DFT results

1. Mg<sub>3</sub>Mn<sub>2</sub>O<sub>8</sub> (No. 64), absolute temperature 600 K: r2SCAN+U median mean free path of heat carriers 17 nm, median phonon group velocity (heat-carrying modes) 3.9 km/s, median heat-carrier lifetime 4.1 ps
2. strontium metavanadate (No. 62), absolute temperature 600 K: r2SCAN v<sub>median</sub> of heat carriers along the axis of largest κ 2.4 km/s, τ<sub>median</sub> of heat carriers along the axis of largest κ 1.0 ps